orthorhombic titanium monosilicide (Pnma, no. 62), Mo_Si defect, rich limits from the elemental reference phases or the onset of spontaneous vacancy formation, neglecting secondary compound phases; r²SCAN (remark: not checked against measurements); solution energy of Mo under Ti-rich conditions, relative to bulk Mo 1.35 eV; solution energy of Mo under Si-rich conditions, relative to bulk Mo 2.96 eV
wurtzite aluminium nitride, B_Al-Sc_Al pair, charge -1, spin 1/2, about C1 symmetry, nucleus: B with 4 N at 1.55 to 1.72 Å, part of the defect, 3.14 Å from the atom with the most spin; HSE (remark: in a test radical the isotropic part was over 25% off the all-electron value); isotropic ¹¹B hyperfine coupling constant 60.6 MHz; A_dip(¹¹B) (A∥ = A_iso + 2A_dip) 2.50 MHz
O_i near the a-HfO2/a-InGaZnO4 interface, 1.1 Å into the amorphous HfO2 from interface 2, bonded to 1 Hf + 1 O + 1 Zn at charge +2, bonded to 3 Hf at charge -2; HSE (remark: one site in one model); net spin moment, q = -1 1 μ_B; shortest bond length of the O atom, to Hf, charge state -1 2.037 Å; IAO charge of the O atom, charge state -1 -0.53 e; maximum Hirshfeld spin moment on a single atom (O), charge state -1 0.62 μ_B
clean NiSi(010) slab (Miller indices referred to the Pnma cell with b shortest), Br atom (in Br3Ti; bonded to Ti, and to Ni of the surface; one of 2 alike) of reacted TiBr4 (split into Br3Ti (on Ni and Si) and Br (on Si)), at a coverage of 0.89/nm²; r²SCAN ΔSCF on r²SCAN+rVV10 geometries (remark: its lab check passed, but had no case like this; the thin slab distorts; the surface is metastable, as it has a lower form; other products may be lower); Br 3d5/2 binding energy (referenced to the Fermi level, calibrated to one measured line) 68.94 eV
near-interface N_O plus H in an a-Al2O3/a-InGaZn4O7 stack, 2.2 Å deep in a-InGaZn4O7, measured from interface 1; HSE (remark: one site in one model; the passivant doesn't stay bonded at the defect); net spin moment, q = +3 1 μ_B; maximum Hirshfeld spin moment on a single atom (N), charge state +3 0.62 μ_B
the gas-phase dissociation GeH(NMe2)2 → GeH(NMe2) + NMe2; CCSD(T)//ωB97X-D3(BJ) (remark: not checked against measurements); bond dissociation energy at 0 K 1.28 eV
Hf0.5Zr0.5O2 in the antipolar orthorhombic phase, space group Pbca (No. 61), Hf16Zr16O64 SQS supercell, one configuration, matched to the polar phase's (101) plane at -1% biaxial strain, own lowest-energy orientation; HSE06 on r²SCAN+rVV10 geometries (remark: not checked against measurements); ΔE vs. polar Pca21 film -15.6 meV per formula unit
amorphous Ga-Zn oxide (Ga:Zn = 2:1), O atom (neighbours Ga at 1.81 Å (which has 4 O), Ga at 1.87 Å (4 O), Ga at 1.95 Å (5 O); 3.78 Å from the defect) at an O vacancy holding one H (charge -1; as H on metal; the missing O was bonded to 2 Ga and 1 Zn; nearest metals Zn at 1.8 Å, Ga at 1.8 Å, Ga at 2.4 Å, Ga at 3.0 Å and Ga at 3.2 Å); HSE06 ΔSCF on r²SCAN geometries (remark: not checked against measurements; a learned potential made the glass; it may ionize in a larger cell; metals trap two of the electrons; without the cell's charged background, about 0.2 eV higher per unit of positive charge); O 1s core-level shift (CLS) from the mean O binding energy in the pristine film 0.21 eV